Computed values

[PBEsol] Si0.5Ge0.5(100), with OH on each dimer's Si and H on its Ge, on alternate sides of the row, band of the rock of CH3 bonded to N (mixed with the antisymmetric deformation of CH3 bonded to N; the highest in wavenumber of 3 such; 3 modes per cell) at the reacting site after the step O-H* + Hf(NMe2)4 → O-Hf(NMe2)3* + HNMe2, 1.2 nm² cell (remark: not checked against measurements; one random arrangement of the alloy; the product may have lower forms): IR intensity per cell from the dynamic dipole normal to the surface = 16 km/mol
[HSE06] rutile SnO2 (P42/mnm, no. 136), Ca substituting for Sn, charge -1, spin 1/2, about Cs symmetry, nucleus: Sn with 6 O at 2.06 to 2.08 Å, 3.58 Å from the atom with the most spin (remark: the isotropic part lacks core polarization): isotropic component of the tin-119 hyperfine tensor = 11.9 MHz, anisotropic ¹¹⁹Sn hyperfine coupling constant b (A∥ = a + 2b) = -0.49 MHz
[HISS] Ga dangling bond back-bonded to three N atoms near the Si3N4/GaN(1-100) interface, 0.6 Å deep on the GaN side of interface 1, E_F = E_VBM(GaN), μ from H2 molecules (remark: one site in one model; not checked against measurements): formation energy relative to the H-passivated site (q = +1) = -2.59 eV, formation energy relative to the H-passivated site (q = 0) = 0.89 eV, formation energy relative to the H-passivated site (q = -1) = 5.08 eV
[binary-encounter-Bethe (BEB) theory on G0W0 levels//ωB97X-D3(BJ)] gaseous PtMe3(OH), name: hydroxotrimethylplatinum (remark: not checked against measurements): maximum total electron-impact ionization cross section = 19.4 Å², incident electron energy at maximum ionization cross section = 75 eV
[PBEsol ΔSCF on r2SCAN+rVV10 geometries] hydroxylated wurtzite ZnO(0001), with 5.6 bridging OH per nm², surface Zn atom (bonded to 3 O, and to O of the adsorbate; 1.3 Å below the adsorbate-free surface's top heavy atom; one of 2 alike) beside intact adsorbed CO2, coverage 0.92 per nm² (remark: the slab has an unscreened polarization field; the slab's own field lowers the top's lines by roughly 0.2 eV against the substrate's; its calibration, in a metal, may not carry over; a bond of the surface opens): Zn 2p3/2 core-level binding energy (CLBE, from the surface's pre-adsorption vacuum level, aligned to one measured peak) = 1024.18 eV
[rev-vdW-DF2] Mg4 cluster adsorbed on the clean (-111) surface of monoclinic HfO2, lowest total energy among the structures sampled, no cluster-surface reaction (remark: the same calculation in r2SCAN+rVV10 missed its lab check; the flat form isn't level): energy per atom relative to the bulk metal = 0.44 eV, mean adsorption energy per atom relative to free atoms (positive = exothermic) = 0.94 eV, fragmentation energy into adsorbed clusters of 2 and 2 atoms = 0.85 eV
[HSE06 on r2SCAN geometries] a-InGaZnO (In:Ga:Zn = 5:1:6), Zn atom (bonded to 4 O; 4.00 Å from the defect) at an O vacancy (charge 0; the missing O was bonded to 4 Zn; nearest metals Zn at 1.5 Å, Zn at 1.6 Å, Zn at 1.7 Å, Zn at 2.9 Å and Zn at 3.2 Å) (remark: such values missed their lab check; a learned potential made the glass; the sign means little, as η is near 1): ⁶⁷Zn quadrupolar coupling constant C_Q = -22.3 MHz
[CCSD(T) with measured sublimation enthalpies and rev-vdW-DF2's formation energy of the solid] reaction 3 Al(C2H5)3(g) + 2 Ni(CO)4(g) → Ni2Al3(s) + 9 C2H4(g) + 8 CO(g) + 9/2 H2(g): reaction enthalpy at 298 K = 7.43 eV
[r2SCAN molecular dynamics] initially bare TiN(100), then modified (N replaced by O: 8.4 per nm²), recoil ejection of TiO from the surface, kick along the outward normal to the group TiO as a whole with ligands that it shared with its neighbours, which has 2 Ti-N, 2 Ti-O and 4 O-Ti bonds to the surface and whose Ti lies 0.36 Å below the highest atom, 0.71 nm² cell at 0 K, one trajectory after a recoil of 10.32 eV: maximum atomic displacement in the slab as the TiO clears the surface = 0.25 Å
[rev-vdW-DF2] N2(ads) on Ru(0001) (1.9 CH3C5H4/nm² preadsorbed), supercell area of 1.59 nm²: smallest bond length between N of the adsorbate and Ru of the surface = 1.94 Å, N–N bond length in the adsorbate = 1.13 Å
[r2SCAN] amorphous Ga-Zn oxide (Ga:Zn = 5:1), O atom (bonded to 2 Ga and 1 Zn; 3.00 Å from the defect) at an O vacancy holding one H (charge -1; as H on metal; the missing O was bonded to 3 Ga; nearest metals Ga at 1.8 Å, Ga at 1.8 Å, Ga at 1.9 Å, Zn at 3.6 Å and Ga at 3.6 Å) (remark: such values missed their lab check; a learned potential made the glass; metals trap two of the electrons): C_Q(¹⁷O) = 5.75 MHz, η_Q = 0.53
[HSE06] MgAl2O4 spinel, Co in an interstitial position (remark: a lower state may be missing; less sure for a partly filled d or f shell; the host's gap may be too narrow; this method missed its lab check): (0/-) defect level above the top of the valence band = 6.72 eV, (0/-) defect level below the bottom of the conduction band = 0.46 eV
[r2SCAN+rVV10] a single H adatom on Ag(110) (remark: not checked against measurements): energy of adsorption from the free atom (negative for stable adsorption) = -2.163 eV
[r2SCAN] a-In-Ga-O (cation ratio In:Ga = 1:2), O atom (neighbours Ga at 2.02 Å (which has 4 O), In at 2.10 Å (5 O), Ga at 2.20 Å (5 O), In at 2.23 Å (5 O); 2.4 Å from the defect) at an O vacancy (charge 0; the missing O was bonded to 3 In and 1 Ga; nearest metals Ga at 1.8 Å, In at 2.0 Å, In at 2.0 Å, In at 2.8 Å and In at 3.6 Å) (remark: such values missed their lab check; a learned potential made the glass): C_Q(¹⁷O) = 3.15 MHz, η_Q = 0.80
[r2SCAN + T-matrix and Boltzmann transport] wurtzite AlN (P63mc, no. 186), C substituting for N, q = +5, C relaxed into a vacancy–C_i-like complex, phonon–electron scattering omitted, n_def = 1 × 10^20 cm^-3 (remark: this method missed its lab check on dopants that give free carriers; the defect's scattering is probably a little low): average phonon-defect scattering rate at 2 THz = 2.8 ns⁻¹, average phonon-defect scattering rate at 3 THz = 17 ns⁻¹, average phonon-defect scattering rate at 4 THz = 72 ns⁻¹, average phonon-defect scattering rate at 6 THz = 400 ns⁻¹, average phonon-defect scattering rate at 8 THz = 300 ns⁻¹, average phonon-defect scattering rate at 12 THz = 270 ns⁻¹
[r2SCAN] a-In-Zn-O (cation ratio In:Zn = 2:1), O atom (bonded to 4 In; 2.43 Å from the defect) at interstitial H (charge -1; as a hydroxyl; nearest metals Zn at 2.5 Å, In at 2.6 Å, In at 2.6 Å, Zn at 2.7 Å and In at 2.9 Å) (remark: such values missed their lab check; a learned potential made the glass; it may ionize in a larger cell; metals trap two of the electrons, and in HSE06 such forms are almost never as stable as charge +1; includes a lasting rearrangement of the glass; the sign means little, as η is near 1): C_Q(¹⁷O) = -1.74 MHz, η_Q = 0.93
[r2SCAN+rVV10 on rescaled PBEsol geometries] Co (Fm-3m), (553) surface, unreconstructed, vicinal to (111) (remark: not checked against measurements): E_vac − E_F = 4.85 eV; vs experiment: Co (fcc, Fm-3m): work function = 5 eV
[rev-vdW-DF2] 5-atom Re nanocluster on the (101) face of α-cristobalite SiO2 carrying 2.4 Me3SiO groups/nm² and 2.4 OH groups/nm², adsorbed without reacting with the surface (remark: the same calculation in r2SCAN+rVV10 missed its lab check; may include a change of the surface itself; an atom lies within the surface; a lower flat form between the capping groups may have been missed; rests on an intact structure that is metastable against reacting with the surface; the flat form may be barely stable, or a saddle; the flat form isn't level): ΔE(upright or heaped − flat-lying) = -3.08 eV
[rev-vdW-DF2] inward O diffusion at Rh(100), 1.7 O/nm², most stable site at depth ≤ 2.15 Å → most stable site at 2.15–4.3 Å depth (remark: not checked against measurements; the saddle leads to a state with a displaced host atom; not the effective barrier, as the route passes a lower minimum that would trap the atom): energy of the saddle point relative to the starting site, without zero-point energy = 2.30 eV
[r2SCAN + T-matrix and Boltzmann transport] alpha-Al2O3 (R-3c), Hf on Al's site, charge -1, no free-carrier scattering, 1e20 defects/cm³ (remark: this method missed its lab check on dopants that give free carriers; the defect's scattering is probably a little low; may not be converged in the phonon mesh): in-plane (⊥ c) lattice thermal conductivity at room temperature = 23.3 W/mK, lattice thermal conductivity along the c axis at room temperature = 24.0 W/mK
[r2SCAN] N_O with added F near the a-SiO2/a-InGaZnO4 interface, z = 1.3 Å into amorphous InGaZnO4, with z = 0 at interface 1 (remark: one site in one model; includes a wider rearrangement of the stack; a lower state of another sort isn't counted; an unsure charge correction; its depth differs with its charge; not checked against measurements): E_b(F) at constant q = +5 (vs. free F atom, E_b > 0 means bound) = 2.96 eV, binding energy of F relative to a free F atom (positive if bound), Fermi level at the VBM of amorphous InGaZnO4 = 4.00 eV, binding energy of F relative to a free F atom (positive if bound), Fermi level at midgap of amorphous InGaZnO4 = 4.73 eV
[LDA] tetragonal P42/nmc ZrO2 with La substituting 6.25% of the cation sites and charge-compensating vacancies on 1.56% of the O sites, ε_xx = ε_yy = -2% referred to the polar phase's (111) plane, this phase's own lowest-energy orientation, one SQS realization, Zr30La2O63 (remark: the same calculation in r2SCAN+rVV10 missed its lab check): energy referenced to the polar Pca21 film = -41.7 meV per formula unit
[dielectric-dependent r2SCAN hybrid on r2SCAN geometries] C (Fd-3m, no. 227), Ti substituting for C at the 30° Shockley partial, Burgers vector 1/6⟨112⟩, line along ⟨110⟩, glide plane (111), core structure: glide set, with its core atoms paired along the line, one defect per 10.1 Å of line (remark: the same calculation in r2SCAN missed its lab check in Si): binding energy to the dislocation in charge state 0 (positive = attractive) = 3.96 eV
[r2SCAN] a-In-Ga-O (cation ratio In:Ga = 2:1), In atom (neighbours O at 2.09, 2.16, 2.16, 2.30 and 2.33 Å; H at 1.80 Å; nearest metal Ga at 3.06 Å; 1.8 Å from the defect) at an O vacancy holding one H (charge -1; as H on metal; the missing O was bonded to 2 In and 2 Ga; nearest metals In at 1.9 Å, Ga at 2.1 Å, In at 2.2 Å, Ga at 2.3 Å and Ga at 3.4 Å) (remark: not checked against measurements; a learned potential made the glass; it may ionize in a larger cell; metals trap two of the electrons, and in HSE06 such forms are almost never as stable as charge +1; includes a lasting rearrangement of the glass; without the cell's charged background, about 0.2 eV higher per unit of positive charge; with the core hole its sign may differ): initial-state In 1s core-level binding energy shift relative to the In average in the defect-free film = -0.24 eV, In 1s binding energy shift in the initial-state approximation, relative to the same atom without the defect = 0.20 eV